Computed values

Q: What does a tunnelling model on r²SCAN (VASP, relaxed) give for S substituting for Si in plane 4 (site 6, 4 Si neighbors) at the a-Ti$_{0.50}$Si$_{0.50}$/Si interface, wide sample 8?
A: The log₁₀ of contact resistivity ρ$_c$ in Ω-cm² is -9.40.

Task: estimate the a tunnelling model on HSE06 with spin–orbit coupling result for the B-on-Si defect in atomic layer 5 (site 1, next to 4 Si atoms) of the Si/amorphous Ti$_{0.50}$Si$_{0.50}$ junction, sample 23.
Answer: log₁₀ of contact resistivity ρ$_c$ in Ω-cm² -9.39

Q: What does a tunnelling model on HSE06 with spin–orbit coupling give for As for Si in plane 1 (site 2, with 2 Mo and 3 Si as neighbours) at a contact of amorphous Mo0.33Si0.67 on Si, sample 1?
A: The log₁₀ of contact resistivity ρ$_c$ in Ω-cm² is -8.88.

Q: What does a tunnelling model on HSE06 with spin–orbit coupling give for the Si/amorphous Co$_{0.50}$Si$_{0.50}$ interface (sample 1) with Sb in place of Si at site 2 of layer 1 (neighboring atoms: 3 Co and 4 Si)?
A: The log₁₀ of contact resistivity ρ$_c$ in Ω-cm² is -8.56.

Q: What does a tunnelling model on HSE06 with spin–orbit coupling give for B substituting for Ge in the film of an amorphous Ti$_{0.50}$(Si,Ge)0.50 contact on Si$_{0.5}$Ge$_{0.5}$ (site 3, 5 Ti and 2 Ge neighbors, sample 3)?
A: The log₁₀ of contact resistivity ρ$_c$ in Ω-cm² is -8.74.

Q: What does a tunnelling model on HSE06 with spin–orbit coupling give for the P_Si point defect in layer 2 of Si$_{0.5}$Ge$_{0.5}$/a-Ti$_{0.62}$(Si,Ge)0.38 interface sample 2 (site 3, coordination environment: 1 Ti, 2 Ge, 2 Si)?
A: The log₁₀ of contact resistivity ρ$_c$ in Ω-cm² is -8.96.

Task: estimate the a tunnelling model on HSE06 with spin–orbit coupling result for the In-on-Si defect in atomic layer 2 (site 1, next to 4 Si atoms) of the Si/amorphous Ti$_{0.33}$Si$_{0.67}$ junction, sample 2.
Answer: log₁₀ of contact resistivity ρ$_c$ in Ω-cm² -8.82

Q: What does a tunnelling model on HSE06 with spin–orbit coupling give for gallium substituted for silicon at site 5 (next to 2 Ti and 3 Si) in atomic layer 1 of wide sample 9 of an amorphous Ti$_{0.50}$Si$_{0.50}$ contact on silicon?
A: The log₁₀ of contact resistivity ρ$_c$ in Ω-cm² is -8.62.

Task: estimate the a tunnelling model on HSE06 with spin–orbit coupling result for substitutional sulfur on silicon site 3 of atomic plane 1, surrounded by 2 Ti, 2 Ge and 1 Si, in wide sample 3 of an amorphous Ti$_{0.50}$(Si,Ge)0.50 contact to Si$_{0.5}$Ge$_{0.5}$.
Answer: log₁₀ of contact resistivity ρ$_c$ in Ω-cm² -8.77

Task: estimate the a tunnelling model on HSE06 with spin–orbit coupling result for the Al dopant occupying Si site 1 in layer 5 of an amorphous Ti$_{0.33}$(Si,Ge)0.67 contact to Si$_{0.5}$Ge$_{0.5}$ (1 Ge and 3 Si nearest neighbors, sample 4).
Answer: log₁₀ of contact resistivity ρ$_c$ in Ω-cm² -9.38

Task: estimate the a tunnelling model on HSE06 with spin–orbit coupling result for As in a void of the film (site 1, with 1 Ti, 4 Ge and 4 Si as neighbours) at a contact of amorphous Ti0.50(Si,Ge)0.50 on Si0.5Ge0.5, sample 3.
Answer: log₁₀ of contact resistivity ρ$_c$ in Ω-cm² -8.68

Q: What does a tunnelling model on HSE06 with spin–orbit coupling give for Al substituting for Si in plane 5 (site 3, 4 Si neighbors) at the a-Ti$_{0.50}$Si$_{0.50}$/Si interface, wide sample 3?
A: The log₁₀ of contact resistivity ρ$_c$ in Ω-cm² is -8.77.